Simulation summary

## Ag3SnSe4 (I-42m, No. 121), point defect Cd_{Ag} (site 2 of 2), on 1 of 12 sublattice sites
DFT (r2SCAN) results
density of electronic states g(E) within roughly 0.4 eV on either side of the Fermi level: 0.474 states/eV per atom